DFT results

When Na2P2S6 [P21/m] is calculated with r2SCAN, the average on-site IFC (Na) is 24 N/m, the average on-site IFC (P) is 381 N/m and the average on-site IFC (S) is 155 N/m.
We ran r2SCAN+U+rVV10 on the rubidium chromium chloride RbCrCl3 [C2/c, #15] and found that its average on-site IFC (Rb) is 21 N/m, its average on-site IFC (Cr) is 134 N/m and its average on-site IFC (Cl) is 67 N/m.
We ran r2SCAN on ordered Ba1.5Sr0.5Si [Pmc2_1, #26] (temp. 300 K) and found that its cubic-to-harmonic force ratio in percent at classical thermal displacements is 19, its percent 4-phonon contribution to τ⁻¹ of heat-carrying phonons is 9 and its 100 × κC/(κP + κC) is 15.
When ZnTeO4 [C2/c, #15] is calculated with r2SCAN, the average on-site IFC (Zn) is 158 N/m, the average on-site IFC (Te) is 728 N/m and the average on-site IFC (O) is 243 N/m.
We ran HSE06 on BaSiSe3 [C2/m] and found that its high-frequency dielectric constant is 5.41, its refractive index n is 2.33, its Δn is 0.199, its electronic zero-frequency reflectivity R(0) is 0.159 and its αel is 20.1 Å³ per formula unit.
When Ta2Ni3S8 [Pbam] (at 600 K) is calculated with r2SCAN, the cubic-to-harmonic force ratio in percent at classical thermal displacements is 21, the percent 4-phonon contribution to τ⁻¹ of heat-carrying phonons is 7 and the 100 × κC/(κP + κC) is 2.
When ordered CdTe0.2Se0.8 [P3m1, #156] is calculated with r2SCAN+rVV10 and r2SCAN, the maximum squared thickness-shear coupling factor is 2.6 %, the max. e31,f (clamped film) is 0.30 C/m² and the energy harvesting figure of merit in the optimum orientation is 0.97 GPa.
We ran HSE06 + SOC on n-type carriers in ordered Sn0.8Ge0.2Te [I4, #79] and found that its 600 K Seebeck coefficient when doped to 1e+18 carriers per cubic centimeter is -145 μV/K, its 600 K Seebeck coefficient when doped to 1e+19 carriers per cubic centimeter is -310 μV/K, its 600 K Seebeck coefficient when doped to 1e+20 carriers per cubic centimeter is -171 μV/K and its 600 K Seebeck coefficient when doped to 1e+21 carriers per cubic centimeter is -93 μV/K.
We ran r2SCAN+rVV10 on SO2Cl2 [Fdd2] (remark: has imaginary modes) and found that its minimum phonon frequency (negative if imaginary) is -32 cm^-1, its high-frequency edge of the phonon DOS is 1427 cm^-1 and its maximum ωLO(Γ) is 1427 cm^-1.
When Sr2BN2F [Pnma, #62] is calculated with r2SCAN, the frequency ω of the strongest infrared-active mode is 1728 cm^-1, the intensity of the strongest IR band is 1215 km/mol, the sum of IR intensities is 3747 km/mol and the max. polar LO freq. is 1778 cm^-1.
We ran r2SCAN on Gd2W2O9 [P-1] (at 600 K) and found that its lattice thermal conductivity (κl) along [100] is 1.7 W/mK, its κL,b is 1.6 W/mK and its lattice thermal conductivity along the c axis is 1.5 W/mK.
When weberite-type NbLa3O7 [Pnma, #62] (temp. 300 K) is calculated with r2SCAN, the lattice thermal conductivity (κl) along [100] is 2.3 W/mK, the κL,b is 1.7 W/mK and the lattice thermal conductivity along the c axis is 1.4 W/mK.